DFT results

Formula, System, Method, Distance from N to its nearest bonded Ti neighbour [angstrom], Longest N-Ti bond distance [angstrom]
clean TiN(100), surface N atom (bonded to 6 Ti; 2.2 Å below the surface's top heavy atom; one of 13 alike), r2SCAN+rVV10, 2.00, 2.13